Simulation summary

[r²SCAN+rVV10] amorphous Se₇₆Sb₁₃Ge₁₁ (remark: a learned potential made the glass): mass density (ρ) = 4.545 g/cm^3, E = 14.7 GPa, mean number of nearest neighbours = 2.38, average bond length = 2.461 Å, formation energy = -0.0916 eV atom⁻¹
[r2SCAN] amorphous Fe48Co39B13 (remark: a learned potential made the glass): mass density (ρ) = 7.903 g/cm^3, mean number of nearest neighbours = 12.4, average bond length = 2.492 Å, formation energy = 0.0319 eV atom⁻¹
[r²SCAN+rVV10] amorphous SnO₂-Al₂O₃-SiO₂-ZnO (22.6 mol% SiO₂, 13 mol% Al₂O₃ and 10.2 mol% ZnO, balance SnO₂) (remark: a learned potential made the glass): mass density (ρ) = 5.006 g/cm^3, E = 113 GPa, average cation CN = 5.06, average bond length = 1.940 Å, formation energy = -2.26 eV atom⁻¹
[r²SCAN+rVV10] amorphous HfO₂-Al₂O₃-La₂O₃ (27.2 mol% Al₂O₃ and 8.8 mol% La₂O₃, balance HfO₂) (remark: a learned potential made the glass): mass density (ρ) = 6.841 g/cm^3, E = 132 GPa, average cation CN = 5.75, average bond length = 2.078 Å, formation energy = -3.55 eV atom⁻¹
[r²SCAN+rVV10] amorphous Ca₀.₅Si₀.₅O₀.₆₄N₀.₅₇ (remark: a learned potential made the glass): mass density (ρ) = 2.929 g/cm^3, E = 105 GPa, average cation CN = 4.89, average bond length = 2.128 Å, formation energy = -2.29 eV atom⁻¹
[r2SCAN] amorphous Ti50Zr50 (remark: a learned potential made the glass): mass density (ρ) = 5.682 g/cm^3, mean number of nearest neighbours = 12.1, average bond length = 3.053 Å, formation energy = 0.142 eV atom⁻¹
[r²SCAN+rVV10] amorphous Al₂O₃-SiO₂-Y₂O₃-CaO (36 mol% Al₂O₃, 11 mol% Y₂O₃ and 7.4 mol% CaO, balance SiO₂) (remark: a learned potential made the glass): mass density (ρ) = 3.198 g/cm^3, E = 98.7 GPa, average cation CN = 4.68, average bond length = 1.900 Å, formation energy = -3.23 eV atom⁻¹
[r²SCAN+rVV10] amorphous Al₂O₃-La₂O₃-Ta₂O₅ (36 mol% La₂O₃ and 15 mol% Ta₂O₅, balance Al₂O₃) (remark: a learned potential made the glass): mass density (ρ) = 5.440 g/cm^3, E = 102 GPa, average cation CN = 5.68, average bond length = 2.160 Å, formation energy = -3.42 eV atom⁻¹
[r²SCAN+rVV10] amorphous Se₅₂Ag₂₂As₁₅In₁₁ (remark: a learned potential made the glass): mass density (ρ) = 5.836 g/cm^3, E = 29.6 GPa, average bond length = 2.640 Å, formation energy = -0.201 eV atom⁻¹
[r²SCAN+rVV10] amorphous In₂O₃-HfO₂ (46.2 mol% HfO₂, balance In₂O₃) (remark: a learned potential made the glass): mass density (ρ) = 7.610 g/cm^3, E = 110 GPa, average cation CN = 5.75, average bond length = 2.134 Å, formation energy = -2.41 eV atom⁻¹
[r2SCAN] amorphous Co58B34Hf8 (remark: a learned potential made the glass): mass density (ρ) = 8.953 g/cm^3, mean number of nearest neighbours = 11.5, average bond length = 2.377 Å, formation energy = -0.136 eV atom⁻¹
[r2SCAN] amorphous Fe₅₇Ni₂₇Ta₁₆ (remark: a learned potential made the glass): mass density (ρ) = 10.15 g/cm^3, mean number of nearest neighbours = 12.7, average bond length = 2.625 Å, formation energy = 0.0554 eV atom⁻¹
[r²SCAN+rVV10] amorphous Si₀.₈₈Mg₀.₁₂O₁.₃₉N₀.₃₃ (remark: a learned potential made the glass): mass density (ρ) = 2.522 g/cm^3, E = 94.5 GPa, average cation CN = 4.01, average bond length = 1.699 Å, formation energy = -2.53 eV atom⁻¹
[r²SCAN+rVV10] amorphous Bi₂O₃-La₂O₃-TiO₂ (34.9 mol% La₂O₃ and 16.5 mol% TiO₂, balance Bi₂O₃) (remark: a learned potential made the glass): mass density (ρ) = 7.185 g/cm^3, E = 49.7 GPa, average cation CN = 5.47, average bond length = 2.322 Å, formation energy = -2.42 eV atom⁻¹
[r²SCAN+rVV10] amorphous Ta64Si19Ti17 oxide (remark: a learned potential made the glass): mass density (ρ) = 5.952 g/cm^3, E = 82.6 GPa, average cation CN = 5.15, average bond length = 1.886 Å, formation energy = -3.04 eV atom⁻¹
[r2SCAN] amorphous Fe65P25Si10 (remark: a learned potential made the glass): mass density (ρ) = 6.645 g/cm^3, mean number of nearest neighbours = 11.4, average bond length = 2.524 Å, formation energy = -0.157 eV atom⁻¹
[r²SCAN+rVV10] amorphous Ge50Si13Se37 (remark: a learned potential made the glass): mass density (ρ) = 4.503 g/cm^3, E = 45.9 GPa, mean number of nearest neighbours = 3.26, average bond length = 2.434 Å, formation energy = -0.0691 eV atom⁻¹
[r2SCAN] amorphous Fe₆₉P₁₆B₁₅ (remark: a learned potential made the glass): mass density (ρ) = 6.907 g/cm^3, mean number of nearest neighbours = 11.5, average bond length = 2.463 Å, formation energy = -0.0929 eV atom⁻¹
[r2SCAN] amorphous Fe₇₆B₁₄C₁₀ (remark: a learned potential made the glass): mass density (ρ) = 7.312 g/cm^3, mean number of nearest neighbours = 11.9, average bond length = 2.449 Å, formation energy = 0.102 eV atom⁻¹
[r2SCAN] amorphous Co₇₀Y₁₈B₁₂ (remark: a learned potential made the glass): mass density (ρ) = 7.170 g/cm^3, mean number of nearest neighbours = 11.7, average bond length = 2.631 Å, formation energy = -0.0146 eV atom⁻¹
[r²SCAN+rVV10] amorphous Sc₂O₃/Ta₂O₅-doped HfO₂ (17.4 mol% Sc₂O₃ and 6.8 mol% Ta₂O₅) (remark: a learned potential made the glass): mass density (ρ) = 7.936 g/cm^3, E = 135 GPa, average cation CN = 6.19, average bond length = 2.094 Å, formation energy = -3.66 eV atom⁻¹
[r²SCAN+rVV10] amorphous ZnO-In₂O₃-HfO₂-SnO₂ (19.8 mol% In₂O₃, 9.6 mol% HfO₂ and 9.6 mol% SnO₂, balance ZnO) (remark: a learned potential made the glass): mass density (ρ) = 6.567 g/cm^3, E = 103 GPa, average cation CN = 5.01, average bond length = 2.074 Å, formation energy = -1.86 eV atom⁻¹
[r²SCAN+rVV10] amorphous Ta78Ti22 oxide (remark: a learned potential made the glass): mass density (ρ) = 6.853 g/cm^3, E = 100 GPa, average cation CN = 5.61, average bond length = 1.952 Å, formation energy = -3.08 eV atom⁻¹
[r²SCAN+rVV10] amorphous Al₂O₃/La₂O₃-doped SiO₂ (5.5 mol% Al₂O₃ and 4.4 mol% La₂O₃) (remark: a learned potential made the glass): mass density (ρ) = 2.656 g/cm^3, E = 68.5 GPa, average cation CN = 4.16, average bond length = 1.740 Å, formation energy = -3.05 eV atom⁻¹